Computed values

O16 Sr2 Zr7 in R$\bar{3}$, no. 148 by Boltzmann equation in r²SCAN -> r2SCAN BTE coherent share of κ$_{lat}$ at room temperature 11.93 %, lattice thermal conductivity anisotropy ratio κ$_{max}$/κ$_{min}$ at room temperature (BTE, r2SCAN) 1.18, κ$_{lat}$ along the lowest-conductivity axis (T = 300 K, r²SCAN) 5.67 W/m-K, average phonon linewidth-to-frequency ratio at room temperature from the Boltzmann transport equation with r2SCAN 2.32 %, direction-averaged lattice contribution to the thermal conductivity at room temperature from Boltzmann transport theory at the r2SCAN level 6.02 W/m-K
Bi1 Nd1 O3 in R3c, no. 161 by Boltzmann equation in r²SCAN -> r2SCAN BTE coherent share of κ$_{lat}$ at room temperature 11.00 %, lattice thermal conductivity anisotropy ratio κ$_{max}$/κ$_{min}$ at room temperature (BTE, r2SCAN) 1.25, lattice thermal conductivity along the least conductive direction at room temperature (BTE, r2SCAN) 2.68 W/m-K, average phonon linewidth-to-frequency ratio at room temperature from the Boltzmann transport equation with r2SCAN 3.80 %, average κ$_{L}$ (r2SCAN, 300 K) 3.12 W/m-K
As6 Bi1 K3 Se12 in P$\bar{3}$, no. 147 by Boltzmann equation in r²SCAN+rVV10 -> r2SCAN BTE coherent share of κ$_{lat}$ at room temperature 30.35 %, lattice thermal conductivity anisotropy ratio κ$_{max}$/κ$_{min}$ at room temperature (BTE, r2SCAN) 1.87, lattice thermal conductivity along the least conductive direction at room temperature (BTE, r2SCAN) 0.32 W/m-K, average phonon linewidth-to-frequency ratio at room temperature from the Boltzmann transport equation with r2SCAN 3.75 %, direction-averaged lattice thermal conductivity κ$_{L}$ at room temperature from dispersion-corrected r2SCAN 0.511 W/m-K
S2 Te1 Zn3 in Fdd2, no. 43 by Boltzmann equation in r²SCAN+rVV10 -> r2SCAN BTE coherent share of κ$_{lat}$ at room temperature 2.15 %, average phonon linewidth-to-frequency ratio at room temperature from the Boltzmann transport equation with r2SCAN 1.50 %, direction-averaged lattice contribution to the thermal conductivity at room temperature from Boltzmann transport theory at the r2SCAN level 10.93 W/m-K